Simulation summary

With GGA-PBEsol, we obtain for neutral Al on the As site (Al_As) in ordered AlP₀.₅As₀.₂₅Sb₀.₂₅ in I4̄ (40-atom cell, from the pure elements) an E_form of 3.39 eV.
With r²SCAN, we obtain for a neutral La monovacancy (V_La) (16-fold site) in La₅Ru₃Al₂ in I2₁3 (40-atom cell, from the pure elements) an E_form of 2.82 eV.
With rev-vdW-DF2, we obtain for a neutral Ge monovacancy (V_Ge) (site 4 of 8) in Sn₃Ge₄ in Cm (42-atom cell, Sn-rich) (remark: doubtful: it includes the strain energy of another functional's geometry) an E_form of 0.94 eV.
With PET-OMat-S (machine-learned potential), we obtain for a neutral S interstitial in Ta3WS7Se in Cm (36-atom cell, from the pure elements) (remark: doubtful: it includes the strain energy of another functional's geometry) an E_form of 2.06 eV.
Calculations on neutral Sr on the Ca site (Sr_Ca) (next to 4 Ba, 6 Ca and 2 Sr) in Ba₃Sr₃Ca₈ in P1̄ (28-atom cell, from the pure elements) with PET-OMAD-S (machine-learned potential) yield an E_form of 0.01 eV.
With mBEEF, we obtain for a neutral Sb monovacancy (V_Sb) (site 1 of 4) in Ga₅AlSb₆ in Pmm2 (24-atom cell, from the pure elements) (remark: doubtful: it includes the strain energy of another functional's geometry) an E_form of 3.22 eV.
Calculations on neutral interstitial Pd (Pdᵢ) in Ca₂ZrPd₉ in P4/mmm (24-atom cell, from the pure elements) with HSE (remark: doubtful: it includes the strain energy of another functional's geometry) yield an E_form of 2.47 eV.
With r2SCAN+D4, we obtain for a neutral Cd monovacancy (V_Cd) in Yb₂CdS₄ in I4₁/amd (28-atom cell, from the pure elements) (remark: doubtful: it includes the strain energy of another functional's geometry) an E_form of 4.20 eV.
Calculations on a neutral O monovacancy (V_O) (site 4 of 8) in ordered Mg₀.₆₂₅Zn₀.₃₇₅O in Pm (32-atom cell, from the pure elements) with GGA-PBEsol yield an E_form of 5.58 eV.
Calculations on a neutral Co interstitial (Coᵢ) in 4H-SiC in P6₃mc (72-atom cell, from the pure elements) with r2SCAN+rVV10 yield an E_form of 5.37 eV.
Calculations on a neutral Zr vacancy in ZrTi2Al5 in C2/m (32-atom cell, from the pure elements) with BLYP (remark: doubtful: it includes the strain energy of another functional's geometry) yield an E_form of 1.83 eV.
Calculations on a neutral Se monovacancy (V_Se) (site 2 of 3) in ordered Mg₀.₁₂₅Zn₀.₈₇₅S₀.₆₂₅Se₀.₃₇₅ in P3m1 (48-atom cell, from the pure elements) with HSE (remark: doubtful: it includes the strain energy of another functional's geometry) yield an E_form of 3.43 eV.
Calculations on a neutral Al vacancy (site 1 of 3) in In2GaAl3As6 in P3m1 (36-atom cell, from the pure elements) with mBEEF (remark: doubtful: it includes the strain energy of another functional's geometry) yield an E_form of 3.46 eV.
Calculations on a neutral Y monovacancy (V_Y) (next to 5 Se and 1 Zn) in Y₄ZnSe₃ in I4/mmm (32-atom cell, from the pure elements) with SCAN+rVV10 (remark: doubtful: it includes the strain energy of another functional's geometry) yield an E_form of 2.37 eV.
Calculations on a neutral S interstitial in InCoTiS3 in P21/m (36-atom cell, from the pure elements) with r²SCAN yield an E_form of 0.25 eV.
Calculations on neutral Al on the Ag site (Al_Ag) in LiAgAl₂S₄ in I4̄2m (40-atom cell, from the pure elements) with r²SCAN yield an E_form of 2.24 eV.
With r2SCAN+D3(BJ), we obtain for a neutral Zr monovacancy (V_Zr) in ZrBr₂I₂ in P1̄ (30-atom cell, from the pure elements) an E_form of 7.99 eV.
With r2SCAN+SOC, we obtain for a neutral W-on-Nb antisite in Nb3W in R-3m (32-atom cell, Nb-rich) (remark: doubtful: it includes the strain energy of another functional's geometry) an E_form of -0.04 eV.
With HSE, we obtain for a neutral Ga monovacancy (V_Ga) (next to 10 Ga and 2 Mg) in MgGa₅ in R32 (24-atom cell, Ga-rich) (remark: doubtful: it includes the strain energy of another functional's geometry) an E_form of 0.23 eV.
Calculations on neutral interstitial Ti (Tiᵢ) in LaTi₂Ir₂ in I4/mmm (25-atom cell, from the pure elements) with BEEF-vdW (remark: doubtful: it includes the strain energy of another functional's geometry) yield an E_form of 2.32 eV.
Calculations on a neutral O monovacancy (V_O) (site 2 of 3) in Ruddlesden-Popper SrGd₂Al₂O₇ (48-atom cell, from the pure elements) with r²SCAN yield an E_form of 6.61 eV.
Calculations on a neutral H interstitial (Hᵢ) in Zr₄C₂NO in R3̄m (32-atom cell, from the pure elements) with DFT-LDA (remark: doubtful: it includes the strain energy of another functional's geometry) yield an E_form of 0.32 eV.
Calculations on a neutral Zr monovacancy (V_Zr) in Zr₃RhGa₅ in P31m (27-atom cell, from the pure elements) with PET-OMAD-S (machine-learned potential) yield an E_form of 2.72 eV.
Calculations on a neutral Ti monovacancy (V_Ti) in TiNi₄Au in F4̄3m (24-atom cell, from the pure elements) with MACE-MPA-0 (machine-learned potential) yield an E_form of 3.89 eV.
With r2SCAN+SOC, we obtain for a neutral Ag vacancy in LaAgGa6 in P4/mmm (32-atom cell, from the pure elements) (remark: doubtful: it includes the strain energy of another functional's geometry) an E_form of 0.34 eV.
With SevenNet-0 (machine-learned potential), we obtain for a neutral Zr interstitial in Hf2ZrTiO8 in P-42m (24-atom cell, from the pure elements) an E_form of 2.27 eV.
Calculations on a neutral Co vacancy (14-fold site) in MnCo3Ga2 in Cmmm (24-atom cell, from the pure elements) with HSE (remark: doubtful: it includes the strain energy of another functional's geometry) yield an E_form of 0.34 eV.
Calculations on a neutral F interstitial (Fᵢ) in CuInAl₄O₈ in F4̄3m (28-atom cell, from the pure elements) with r²SCAN yield an E_form of -0.83 eV.
With GGA-PBEsol, we obtain for a neutral Mo monovacancy (V_Mo) in Ta₄NbMoC₃ in P3m1 (36-atom cell, from the pure elements) an E_form of 4.13 eV.
With MS0, we obtain for a neutral Se monovacancy (V_Se) in ordered CdS₀.₅Se₀.₅ in I4₁/amd (32-atom cell, from the pure elements) (remark: doubtful: it includes the strain energy of another functional's geometry) an E_form of 1.99 eV.
With r2SCAN+rVV10, we obtain for a neutral K monovacancy (V_K) in RbKMnF₆ in F4̄3m (36-atom cell, from the pure elements) an E_form of 7.30 eV.
Calculations on neutral Pt on the Ag site (Pt_Ag) in PtAgF₆ in R3̄ (32-atom cell, from the pure elements) with GGA-PBEsol yield an E_form of 1.35 eV.